{"compound": "AlBN2", "space_group": "P3m1", "system": "ε = +2.4% along [0001], all other strain components zero", "method": "PBEsol", "mean nearest-neighbor separation [Å]": 1.657, "minimum first-shell coordination distance d_min of B [Å]": 1.539, "d_max from B to its first coordination shell [Å]": 1.539}